Calculated properties

| compound | space group | method | softest optical mode frequency at q = 0 (negative if unstable) [cm-1] |
|---|---|---|---|
| RbKAs6 | I422 | GGA-PBEsol | -59.32 |
| zinc sulfide ZnS | P3m1 | r²SCAN | 12.10 |